Computed values

Within r2SCAN+rVV10, a freestanding (110)-oriented film of rocksalt GaN (Fm-3m, 3 cation layers thick) (nothing adsorbed on either face) (remark: not checked against measurements) is found to have a tensile surface stress along the 2.98 Å in-plane lattice vector (compression negative) of -2.04 N/m, a surface stress f⊥ (perpendicular to the 2.98 Å cell edge, positive for tension) of 7.18 N/m and a magnitude of the shear component of the surface stress along the 2.98 Å axis of 0.06 N/m.